{"formula": "Sn3CaO4", "case": "nanosheet, biaxially strained in plane by +1%", "xc": "DFT-r2SCAN", "remark": "doubtful", "VBM depth below vacuum [eV]": 5.37}
{"formula": "InBiSTe2", "case": "nanosheet", "xc": "PW91", "remark": "doubtful", "VBM depth below vacuum [eV]": 5.07}